Mg4CdZnS6 (P2/m), at 2 GPa by TASK → average electron effective mass 0.37 m_e
Al7As4Sb3 (R3), +2.4% uniaxial strain parallel to [0001] by r2SCAN → average electron effective mass 0.33 m_e
CsKIn2F6 (R3), +1.6% (10-10) biaxial strain by r2SCAN (remark: doubtful) → average electron effective mass 0.88 m_e
B-Ta2O5 (C2/c), -1% biaxial strain in the (100) plane by r2SCAN → average electron effective mass 2.35 m_e
C4H5BrClN3 (P-1), at 1.5 GPa by HISS (remark: doubtful) → average electron effective mass 3.29 m_e
Ga2Al4AsSb5 (P3m1) by r2SCAN → average electron effective mass 0.09 m_e
zinc metasilicate ilmenite, +3.6% uniaxial strain parallel to [0001] by PBEsol → average electron effective mass 0.33 m_e
Ta3V3N10 (Amm2), -0.5% (001) biaxial strain by PBEsol → average electron effective mass 0.46 m_e
zinc-blende magnesium telluride, at 4.5 GPa by BLYP → average electron effective mass 0.18 m_e
ZrMo2O8 (zirconium(IV) molybdate) (P-3m1) by SCAN+rVV10 → average electron effective mass 0.85 m_e
SrSn2Te3 (P-3m1) by rVV10+SOC → average electron effective mass 0.13 m_e
C4H10N2O4 (P212121), -0.5% (001) biaxial strain by r2SCAN+D3(BJ) → average electron effective mass 3.16 m_e
CH3BCl5NSi (P21/m) by HSE06+D3(BJ) (remark: doubtful) → average electron effective mass 2.75 m_e
TiSi3O8 (P2/m), +1.5% (001) biaxial strain by r2SCAN (remark: doubtful) → average electron effective mass 1.22 m_e
Al2TeS4 (C2/m), +1.5% shear strain between [010] and [100] by rev-vdW-DF2 → average electron effective mass 0.38 m_e
C3H3BrO2 (Cmc21), at 3 GPa by r2SCAN+D3(BJ) (remark: doubtful) → average electron effective mass 2.44 m_e
NaLuTe2 (P63/mmc) by PBEsol → average electron effective mass 0.42 m_e
C4Cl3CoO4Ge (R3), at 1 GPa by optB88-vdW → average electron effective mass 2.59 m_e
InAl4P4N (Imm2) by PBEsol → average electron effective mass 0.32 m_e
MgZrTe2 (P63/mmc), at 0.5 GPa by TM (remark: doubtful: the gap is so narrow that the bands may be inverted) → average electron effective mass 0.60 m_e
K2PbSnGeTe4 (Cm) by PBEsol → average electron effective mass 0.29 m_e
Ba2InSbO6 (P4/mmm) by r2SCAN → average electron effective mass 0.25 m_e
AlBiO3 (C2/m) by HSE06 (remark: doubtful: two programs disagree under PBEsol) → average electron effective mass 0.68 m_e
In3GaS4 (P3m1) by rev-vdW-DF2 → average electron effective mass 0.14 m_e